Simulation summary

Crystal & Symmetry & System & Method & Remark & Result \\
\hline
GaF$_3$(01-12) at its fivefold site & - & ligand transfer F* + AlCl(CH3)2 → Cl* + AlF(CH3)2, which hands Cl to a top Ga atom (originally bonded to 5 F; already with 2 Cl in place of as many F), 2.01 nm² cell & RPBE//r²SCAN+rVV10 & not checked against measurements; other bonds change too; the ligand ends on another atom & E$_{rxn}$, isolated reactants to isolated products -0.45 eV \\
pristine Al(111) & - & ordered monolayer of the phosphonic acid C6H7O3P (R-PO(OH)2 → RPO3H* + ½ H2, R = phenyl), 4.84 molecules per nm², 2 per cell & rev-vdW-DF2 & this kind of calculation missed its lab check; such tilts were far too large & average chain tilt angle with respect to the surface normal 15 ° \\
the reaction CH3OH* → CH3O* + H* on Mo(321) precovered with 1.2 PhEt per nm² & - & 1.67 nm² cell, PhEt: ethylbenzene & rev-vdW-DF2 & not checked against measurements & reaction energy E$_{rxn}$, non-interacting separate adsorbates -1.85 eV \\
Zn substituting for Hf near the a-HfO$_2$/a-InGaZn$_4$O$_7$ interface & - & 1.9 Å into the amorphous HfO2 from interface 2, at a site bonded to 8 O & HSE06 & one site in one model; one charge is only metastable; involves a charge at which the stack's own anions bond to each other; not converged with the cell's size; a charge may be bound only by the small cell; this method missed its lab check & Fermi level above the amorphous InGaZn$_4$O$_7$ VBM at which charge states 0 and -1 have equal formation energy 2.62 eV; E$_{CBM}$(a-InGaZn$_4$O$_7$) − ε(0/-1) -0.15 eV; Fermi level above the amorphous HfO$_2$ VBM at which charge states 0 and -1 have equal formation energy 2.59 eV; E$_{CBM}$(a-HfO$_2$) − ε(0/-1) 2.97 eV \\
reaction Al(CH3)3* → Al(CH3)2* + CH3* on Al-terminated RuAl(100) precovered with 1.9 chd per nm² & - & 1.61 nm² cell, chd: 1,3-cyclohexadiene & r²SCAN+rVV10//rev-vdW-DF2 & the same calculation in rev-vdW-DF2 missed its lab check on clean surfaces' barriers & forward activation barrier from the adsorbed reactant 1.04 eV; transition-state energy relative to the gas-phase reactant -0.74 eV \\
regular Si-Si bond with added H and Cl near the interface of Si4O5N2 on Si(001) & - & 1.0 Å into the Si from interface 1 & HISS & one site in one model; shallow levels aren't counted; the defect moves or rebonds away from this site & thermodynamically stable charge state across the entire band gap of Si 0.00 e \\
Ga in place of one Si atom 5.0 Å below the Si/Ti-terminated TiSi(210) surface & - & axes b < c < a & rev-vdW-DF2 & this method missed its lab check on pure metals & ΔE for host + GaH$_3$(g) → host with Ga in place of one Si + 3/2 H$_2$(g) + Si(s) -0.89 eV \\
B-N bond hydrolysis of B(OH)$_2$-NHBH$_2$ (BN cluster model) in water & - & 3 further explicit waters, in pure water, an alternative to the lowest path found, associative path & DLPNO-CCSD(T)/CBS//B3LYP-D4 plus ωB97M-V/SMD solvation & this method missed its lab check; a structure keeps a stray imaginary mode & activation free energy at 25 °C (largest rise from the reactants or any earlier minimum) 113.5 kJ mol⁻¹ \\
In-Ga-O in the amorphous phase (In:Ga at. ratio 1:1) & - & O atom (bonded to 1 In and 2 Ga; 3.37 Å from the defect) at an O vacancy holding one H (charge -1; as H on metal; the missing O was bonded to 2 In and 1 Ga; nearest metals Ga at 1.9 Å, In at 2.3 Å, In at 2.5 Å, In at 3.6 Å and Ga at 3.7 Å) & LAK on r²SCAN geometries & such values missed their lab check; a learned potential made the glass; it may ionize in a larger cell; metals trap two of the electrons, and in HSE06 such forms are almost never as stable as charge +1 & C_Q (e²qQ/h) of ¹⁷O 4.93 MHz \\
tantalum nitride (TaN) & P-6m2 & vacancy-mediated Cd diffusion, on Ta's site, paired with a vacancy of Ta & PBEsol on r²SCAN geometries & not checked against measurements; activation energies built on it missed their lab check & in-plane migration barrier, (001) plane 3.59 eV; upper-bound activation energy for migration in three dimensions 4.27 eV; E$_{saddle}$,max (solute hops) − E$_{min}$ (solute–vacancy pair) 1.56 eV \\
hexagonal La2O3 & P-3m1 & Fe on La's site, net spin 5 μB at charge 0 and 4 μB at charge -1 & r2SCAN & such values missed their lab check & structural relaxation energy of the q = 0 state from the atomic positions of the q = -1 state 1.61 eV; structural relaxation energy of the q = -1 state from the atomic positions of the q = 0 state 1.15 eV \\
initially clean, siloxane-terminated α-quartz SiO$_2$(0001) with 7.0 O/nm² replaced by Cl (2 Cl per O) & - & reaction O(surface) + 2 HCl(g) → 2 Cl(surface) + H2O(g), 1.44 nm² cell & r²SCAN+rVV10 & not checked against measurements; a rebuilt layer, which a real surface needn't reach & ΔE$_r$ averaged over coverage from 0 to this value -0.07 eV; average reaction energy from 4.9 per nm² to this coverage 0.45 eV \\
hafnium silicide (HfSi$_2$) & Cmcm & suspended 1.3 nm diameter [100]-oriented nanowire, 30 atoms per repeat, as Hf10Si20, 300 K, current along the wire & PBEsol + non-self-consistent spin-orbit coupling on rescaled r²SCAN geometries & not checked against measurements; partly reconstructed from the ideal cut & ballistic conductance 3.97 G₀; ballistic conductance normalised to cross-sectional area 0.234 ×10¹⁵ S/m²; ballistic conductance per area normalized to the bulk value 0.635; ratio of electrical conductivity to that of the bulk for a common constant relaxation time 0.238 \\
O diffusing inward at the Al-terminated γ-TiAl(110) surface & - & indices of the four-atom cell, the most weakly bound atom of an adsorbed layer of 10.2 O atoms/nm² (7 per cell), with the others left on the surface, from its most stable site on the surface to that up to 2.15 Å deep & r²SCAN+rVV10 + harmonic transition-state theory on rescaled rev-vdW-DF2 geometries and vibrations & not checked against measurements; the slab may have a lower magnetic state; the saddle leads to a state with another adatom moved & log₁₀ rate constant (s⁻¹) at 200 °C 2.1; log₁₀ rate constant (s⁻¹) at 300 °C 4.0; log₁₀ rate constant (s⁻¹) at 400 °C 5.4 \\
AlN(0001), with three F for every four top Al atoms & - & recoil ejection of AlF from the surface, kick along the outward normal to the group AlF as a whole with ligands that it shared with its neighbours, which has 3 Al-N, 1 Al-F and 1 F-Al bonds to the surface and whose Al lies 1.69 Å below the highest atom, 1.00 nm² cell at 0 K, one trajectory after a recoil of 13.12 eV, the departing fragment being the kicked atoms with any ligands that hung on them, less any that have broken away & r²SCAN molecular dynamics & - & total on-site magnetic moment of the departing fragment's atoms at 7.43 fs 0.00 μB; total on-site magnetic moment of the departing fragment's atoms at 15.93 fs 0.00 μB; total on-site magnetic moment of the departing fragment's atoms at 26.05 fs 0.00 μB; total on-site magnetic moment of the departing fragment's atoms at 38.9 fs 0.00 μB; total on-site magnetic moment of the departing fragment's atoms at 60.97 fs 0.19 μB; total on-site magnetic moment of the departing fragment's atoms at 90.71 fs 0.27 μB \\
interstitial O near the interface of orthorhombic Hf0.5Zr0.5O2(100) on amorphous SiO2 & - & 0.4 Å into the orthorhombic Hf0.5Zr0.5O2 from interface 2, bonded to 1 Hf + 1 Si + 1 Zr at charge +2, bonded to 1 Hf + 1 Si + 1 Zr at charge -2 & HSE06 & one site in one model; the defect moves or rebonds away from this site; this method missed its lab check; includes rebonding & configuration coordinate displacement ΔQ for the 0/-2 transition 16.0 amu^½ Å \\
SiCl$_4$* dissociation to SiCl$_3$* + Cl* over Cl-precovered (8.0 nm⁻²), Si-terminated tetragonal WSi$_2$(112) & - & 1.24 nm² cell & harmonic transition-state theory on optB88-vdW//rev-vdW-DF2 & the same calculation in rev-vdW-DF2 missed its lab check on clean surfaces' barriers; the surface itself rearranges; the layer has a lower arrangement that the search missed; the barrier may be too high, as the path starts above the reactants' lowest state; the layer rearranges into a higher form than its reference, and a lower one may exist; may include a further rebuilding of the surface; may be too fast, as any rise to the separated fragments isn't counted & log10 of the forward rate coefficient in s⁻¹ at 200 °C -20.6; log10 of the forward rate coefficient in s⁻¹ at 300 °C -15.0; log10 of the forward rate coefficient in s⁻¹ at 400 °C -11.1 \\
In-Ga-O in the amorphous phase (In:Ga at. ratio 2:1) & - & O atom (neighbours Ga at 1.80 Å (which has 4 O), In at 2.07 Å (5 O), In at 2.32 Å (5 O)), defect-free, quenched sample 3, 1 eV broadening, energy scale calibrated to ZnO's measured peak & r²SCAN with half a core hole & not checked against measurements; a learned potential made the glass & X-ray absorption cross-section σ at O K-edge peak 1 of 3 0.81 Mb; absolute height of the 2nd of 3 peaks in the oxygen K-edge absorption spectrum 1.03 Mb; maximum cross-section of the 3rd of 3 peaks in the O K-edge absorption spectrum 0.49 Mb \\
Be dissolved interstitially in low-k organosilicate glass (SiCOH) with two CH3 groups for every three Si & - & charge +1, Fermi level at mid-gap, mean over cells' lowest sites & r²SCAN+rVV10 on r²SCAN geometries & not checked against measurements; the glass is a bond-switching model & dissolution energy relative to bulk Be 1.91 eV; insertion energy relative to an isolated Be atom -1.97 eV \\
single interstitial Ag atom in a-Si$_4$O$_5$N$_2$ & - & charge 0, mean over cells' lowest sites & DD-PBE0 on r²SCAN geometries & not checked against measurements; a learned potential made the glass; charge or spin leaves the guest in some cells & insertion energy relative to an isolated Ag atom -0.63 eV \\
Ga-Zn-O in the amorphous phase (Ga:Zn at. ratio 5:1) & - & O atom (bonded to 3 Ga; 2.67 Å from the defect) at an O vacancy with one H 2.8 Å away (charge -1; as H on metal; the missing O was bonded to 3 Ga; the metals nearest to the vacant site are Ga at 1.5 Å, Ga at 1.6 Å, Ga at 2.3 Å, Ga at 2.9 Å and Ga at 3.1 Å) & r2SCAN & not checked against measurements; a learned potential made the glass; metals trap two of the electrons; without the cell's charged background, about 0.2 eV higher per unit of positive charge; with the core hole its sign may differ & initial-state ΔBE(O 1s) vs. the O mean in the defect-free film 0.05 eV; initial-state O 1s core-level binding energy shift relative to the same atom in the defect-free structure 0.23 eV \\
amorphous In-Ga-Zn-O (In:Ga:Zn = 4:1:1) & - & In atom (bonded to 6 O and 1 H; to 7 O without the defect; 2.14 Å from the defect) at an O vacancy holding one H (charge -1; as H on metal; the missing O was bonded to 3 In and 1 Zn; nearest metals In at 1.9 Å, Zn at 2.2 Å, In at 2.3 Å, In at 2.5 Å and Ga at 3.2 Å) & LAK on r²SCAN geometries & such values missed their lab check, which had only other elements; a learned potential made the glass; it may ionize in a larger cell; metals trap two of the electrons, and in HSE06 such forms are almost never as stable as charge +1 & C_Q(¹¹⁵In) -221 MHz \\
near-interfacial O_i defect in the a-HfO$_2$/single-layer WSe$_2$ heterostructure & - & 0.2 Å into the monolayer WSe2 from interface 1, bonded to 1 Hf + 1 Se at charge 0, bonded to 3 Hf at charge -2, Fermi level at the VBM of monolayer WSe2, against O2 molecules & HISS & one site in one model; the defect moves or rebonds away from this site; its depth differs with its charge; not checked against measurements & ΔE$_f$, charge state -2 -0.73 eV \\
amorphous In-Ga-Zn oxide (In:Ga:Zn = 3:1:1) & - & O atom (bonded to 3 In and 1 Ga; 2.84 Å from the defect) at an O vacancy holding one H (charge -1; as H on metal; the missing O was bonded to 4 In; nearest metals In at 2.2 Å, In at 2.3 Å, In at 2.5 Å, In at 2.6 Å and Ga at 3.5 Å) & r2SCAN & not checked against measurements; a learned potential made the glass; it may ionize in a larger cell; metals trap two of the electrons, and in HSE06 such forms are almost never as stable as charge +1; without the cell's charged background, about 0.2 eV higher per unit of positive charge; with the core hole its sign may differ & initial-state ΔBE(O 1s) vs. the O mean in the defect-free film 0.80 eV; initial-state O 1s core-level binding energy shift relative to the same atom in the defect-free structure 0.17 eV \\
ordered Hf$_{0.5}$Zr$_{0.5}$O$_2$ & Pc & Sr-on-Hf substitution, net spin 2 μB at charge +2 and 1 μB at charge +1 & DD-r²SCAN & the same atoms are lower as another defect; such values missed their lab check & energy of the effective phonon mode at charge +2, 1D configuration coordinate for the +2/+1 transition 28 meV; structural relaxation energy of the q = +1 state from the atomic positions of the q = +2 state 1.55 eV; Huang–Rhys factor in charge state +1, starting from the geometry of charge state +2 48; energy of the effective phonon mode at charge +1, 1D configuration coordinate for the +2/+1 transition 29 meV; photoluminescence linewidth at 0 K for recombination of a conduction-band electron with the defect in charge state +2 0.60 eV \\
amorphous InGaZnO$_4$ with an amorphous Al$_2$O$_3$ overlayer & - & Ga atom (bonded to 4 O at 1.80 to 1.89 Å; 1.2 Å from the defect's centre; 0.8 Å into the amorphous InGaZnO4 from the interface) at an O vacancy with added 2 H (charge +4; 1.9 Å into the amorphous InGaZnO4 from the interface) in a stack & r²SCAN ΔSCF on HSE06 geometries & atoms' shifts narrowly missed their lab check; one small model of the interface; includes a wider rearrangement of the stack; atoms move off their sites; the passivant doesn't stay bonded at the defect & Ga 2p chemical shift from the average binding energy in the bulk-like region of the amorphous InGaZnO$_4$ in the absence of the defect 1.77 eV \\
LaF3(0001) & - & ligand transfer F* + AlH(CH3)2 → H* + AlF(CH3)2, which hands H to a top La atom (originally bonded to 9 F), 1.33 nm² cell & RPBE//r²SCAN+rVV10 & not checked against measurements & initial-state adsorption energy E$_{ads}$ (negative values indicate binding) -0.73 eV \\
SiO2 on Si0.75Ge0.25(110) strained to Si & - & Si dangling bond (backed by three Si, a centre of the Pb family) near the interface, 0.7 Å into the Si0.75Ge0.25 from interface 2, total charge 0, reaction: Si-H + HF → Si-F + H2 & r2SCAN & one path at one site in one model; an end point may not be fully relaxed; the products have a lower arrangement; only H's modes are counted; not checked against measurements & change in forward barrier height due to zero-point energy, for hydrogen -0.116 eV; ΔZPE of the forward barrier for D -0.082 eV; ZPVE correction to the reverse reaction barrier with H -0.060 eV; ZPE correction to the reverse activation energy (D) -0.042 eV; zero-point energy of the products minus that of the reactants, with hydrogen -0.057 eV; ΔZPE of reaction for D -0.040 eV \\
clean anatase TiO$_2$(101) surface & - & F atom (bonded to C; one of 3 alike) of intact adsorbed CF3COOH, coverage 0.86 per nm² & r²SCAN ΔSCF on r²SCAN+rVV10 geometries & not checked against measurements & F 1s XPS chemical shift referenced to the F atom bonded to C in the free CF$_3$COOH molecule -0.89 eV; initial-state term of ΔE$_B$(F 1s) relative to F attached to C in CF$_3$COOH gas 0.11 eV; final-state contribution to the F 1s core-level shift relative to F bonded to C in gas-phase CF$_3$COOH -1.00 eV \\
cubic SeZn & - & Zn vacancy complexed with the Zn vacancy, in its lowest form at each charge & r2SCAN & the pair may not be bound; not checked against measurements & E(−2/−3) - E$_{VBM}$ 1.01 eV; pressure coefficient of the (-2/-3) charge transition level with respect to the valence band edge -36 meV/GPa; pressure coefficient of the energy separation from the (-2/-3) level up to the CBM 102 meV/GPa \\
pristine Ni(111) & - & ordered monolayer of the alkyne C20H38 (R-C≡CH → RCC* + ½ H2, R = octadecyl) & optB88-vdW on rev-vdW-DF2 geometries & not checked against measurements; a small difference, which magnifies errors & reaction energy ΔE$_r$ per molecule inserted into the monolayer (from 3.85 to 4.81 molecules/nm², negative if downhill) -3.3 eV; reaction energy ΔE$_r$ per molecule inserted into the monolayer (from 4.81 to 5.50 molecules/nm², negative if downhill) -4.2 eV \\
water-solvated [Hf(C$_8$H$_4$O$_4$)(OH)$_2$(H$_2$O)$_3$] complex & - & distorted pentagonal bipyramidal, singlet, ligand bound by 2 carboxyl O; ligand, in any protonation state: phthalate & B3LYP-D4/C-PCM with no outer waters & - & minimum Hf–O_carboxyl bond distance 2.135 Å; maximum Hf–O(carboxyl) bond distance 2.170 Å; shortest Hf–O(hydroxo) bond distance 2.000 Å; longest Hf–OH bond length 2.040 Å; shortest bond distance between hafnium and an aqua ligand 2.308 Å; longest Hf–OH2 bond length 2.345 Å \\